formula	symmetry	case	functional	remark	defect density threshold for 10% suppression of κph at T = 300 K [cm^-3]	defect density threshold for 50% suppression of κph at T = 300 K [cm^-3]
zinc indium gallium oxide ZnInGaO4	No. 160	Sr_Zn defect, ordered model, neutral, averaged over directions	PBEsol (partly with r2SCAN force constants) + T-matrix and Boltzmann transport	the same calculation in r2SCAN missed its lab check; the real, disordered material conducts heat much less well	1.3e+19	3.3e+20
4H-SiC	-	Re_C defect, 4H polytype, quasi-cubic (k) C site, charge +3, Re relaxed off the site, no free-carrier scattering, averaged over directions	r2SCAN + T-matrix and Boltzmann transport	this method missed its lab check on dopants that give free carriers; the defect's scattering is probably a little low	8e+17	1.7e+19